DFT results

Formula & Space group & Case & Method & Remark & Result \\
\hline
carbon & Fd-3m, cubic & Cd$_{\mathrm{C}}$ center, in its lowest form at each charge & DD-r2SCAN & - & relaxation volume in charge state 0 15.1 Å^3; slope of the defect formation energy versus biaxial strain in the (001) plane (tensile positive) for charge state 0 -789 meV/%; strain derivative of the defect formation energy for uniaxial stress along [110] (tensile strain positive), charge state 0, minimum over defect orientations -436 meV/%; highest slope of formation energy vs. tensile strain among defect orientations, uniaxial stress along [110], charge 0 -346 meV/% \\
LuAl$_3$ & Pm-3m, cubic & Vac$_{\mathrm{Al}}$ center & r2SCAN & - & defect relaxation volume (108-site supercell) 0.5 Å^3 \\
GaP & F-43m & Sc on Ga's site at the intrinsic stacking fault on (111), charge 0 & r2SCAN (VASP) & - & ΔV$_{rel}$ at a site remote from the fault plane 11.4 Å^3 \\
diamond cubic silicon & - & Ni$_{\mathrm{i}}$ center, in the lowest form on its migration path & HSE06 & a rival form or path lies close; the same calculation in r2SCAN missed its lab check & relaxation volume in charge state 0 4.7 Å^3 \\
zinc blende silicon carbide & - & O$_{\mathrm{C}}$-O$_{\mathrm{C}}$ complex, in its lowest form at each charge & DD-r2SCAN & not checked against measurements & relaxation volume for q = +2, E$_F$ at the VBM 0.9 Å^3; Ω$_{rel}$ for q = +2 with E$_F$ at the conduction-band minimum 0.3 Å^3; biaxial strain coefficient of the defect formation energy ((001) plane, tensile positive), lowest value over all orientations, charge state +2, Fermi energy at the valence-band edge -79 meV/%; largest (most positive) strain derivative of the formation energy among defect orientations, (001) biaxial tension, charge state +2, Fermi level at the valence band maximum 102 meV/%; rate of change of the formation energy with uniaxial-stress tensile strain along [110], q = +2, Fermi energy at the valence band edge, lowest value over orientations -191 meV/%; upper limit over orientations of the formation energy vs. tensile strain slope, uniaxial stress along [110], charge +2, Fermi energy at the valence band edge 107 meV/% \\
wurtzite aluminum nitride & P6$_3$mc, hexagonal & C$_{\mathrm{N}}$-Ge$_{\mathrm{Al}}$ complex, in its lowest form at each charge & DD-r2SCAN & not checked against measurements & relaxation volume for q = +1, E$_F$ at the VBM 4.2 Å^3; Ω$_{rel}$ for q = +1 with E$_F$ at the conduction-band minimum 11.2 Å^3; dE_f/dε_∥ ((001) biaxial strain, tension positive, charge state +1, E$_F$ = E$_{VBM}$) -26 meV/%; rate of change of the formation energy with uniaxial-stress tensile strain along [100], q = +1, Fermi energy at the valence band edge, lowest value over orientations -12 meV/%; upper limit over orientations of the formation energy vs. tensile strain slope, uniaxial stress along [100], charge +1, Fermi energy at the valence band edge -8 meV/% \\
IGZO & P2/m, monoclinic & Sn$_{\mathrm{Ga}}$-F$_{\mathrm{i}}$ complex, with its cations ordered, in its lowest form at each charge & r2SCAN & not checked against measurements & relaxation volume in charge state 0 14.1 Å^3; slope of the defect formation energy versus biaxial strain in the (001) plane (tensile positive) for charge state 0 -192 meV/%; slope of defect formation energy vs. axial tensile strain, uniaxial stress in the [100] direction, q = 0 -56 meV/% \\
beta-Ga2O3 & C2/m & Si on Ga's site next to a vacancy of Ga, in its lowest form at each charge & HSE06 & not checked against measurements & relaxation volume for q = -2, E$_F$ at the VBM -4.4 Å^3; Ω$_{rel}$ for q = -2 with E$_F$ at the conduction-band minimum -19.2 Å^3; dE_f/dε_∥ ((001) biaxial strain, tension positive, charge state -2, E$_F$ = E$_{VBM}$) 189 meV/%; strain sensitivity of the charged-state formation energy at the VBM, q = -2, uniaxial tensile stress along [100], signed per unit tensile strain -88 meV/% \\
wurtzite gallium nitride & P6$_3$mc, hexagonal & Ga$_{\mathrm{N}}$ center, in its lowest form at each charge & r2SCAN & not checked against measurements & relaxation volume for q = +1, E$_F$ at the VBM 18.0 Å^3; Ω$_{rel}$ for q = +1 with E$_F$ at the conduction-band minimum 23.7 Å^3; dE_f/dε_∥ ((001) biaxial strain, tension positive, charge state +1, E$_F$ = E$_{VBM}$) -355 meV/%; strain sensitivity of the charged-state formation energy at the VBM, q = +1, uniaxial tensile stress along [100], signed per unit tensile strain -120 meV/% \\
monoclinic HfO2 & P21/c & interstitial Ti, in its lowest form at each charge & r2SCAN & not checked against measurements & relaxation volume for q = +4, E$_F$ at the VBM 11.9 Å^3; Ω$_{rel}$ for q = +4 with E$_F$ at the conduction-band minimum 15.4 Å^3; dE_f/dε_∥ ((001) biaxial strain, tension positive, charge state +4, E$_F$ = E$_{VBM}$) -177 meV/%; strain sensitivity of the charged-state formation energy at the VBM, q = +4, uniaxial tensile stress along [100], signed per unit tensile strain 18 meV/% \\
HfZrO4 & Pc & S on O's site, an ordered alloy, in its lowest form at each charge & HSE06 & not checked against measurements & relaxation volume for q = +2, E$_F$ at the VBM 14.1 Å^3; Ω$_{rel}$ for q = +2 with E$_F$ at the conduction-band minimum 17.6 Å^3; dE_f/dε_∥ ((001) biaxial strain, tension positive, charge state +2, E$_F$ = E$_{VBM}$) -241 meV/%; strain sensitivity of the charged-state formation energy at the VBM, q = +2, uniaxial tensile stress along [100], signed per unit tensile strain -74 meV/% \\
zinc blende SiGe & - & Vac$_{\mathrm{Ge}}$ center, an ordered alloy, in its lowest form at each charge & r2SCAN & the same atoms are lower as another defect; the spin is unsure; not checked against measurements & relaxation volume in charge state 0 -22.8 Å^3; lower bound over defect orientations of the formation energy change per unit tensile biaxial strain in the (001) plane, defect charge 0 53 meV/%; max. slope of formation energy vs. (001) biaxial tensile strain across orientational variants of the defect, charge 0 362 meV/%; strain derivative of the defect formation energy for uniaxial stress along [110] (tensile strain positive), charge state 0, minimum over defect orientations 25 meV/%; highest slope of formation energy vs. tensile strain among defect orientations, uniaxial stress along [110], charge 0 175 meV/% \\